Crystal & Symmetry & Theory & Result \\
\hline
Sc₆PTe₃Se₂ & C2/m & r2SCAN & ħω_p 2.09 eV; Fermi-surface rms average of vF 2.63 ×10⁵ m/s; ρλ 31.8 ×10⁻¹⁶ Ω m²; ħω_p,min 1.34 eV; largest principal plasma frequency 2.42 eV; resistivity scaling figure of merit ρλ for the best axis 24.4 ×10⁻¹⁶ Ω m² \\
CaAtCl & C2/m & r²SCAN shifted to the HSE06 gap+SOC & n(0) 1.93; ε∞ 3.73; refractive index at a wavelength of 589 nm 2.00; Δn(λ → ∞) 0.029; 589 nm birefringence 0.038; Abbe number 19 \\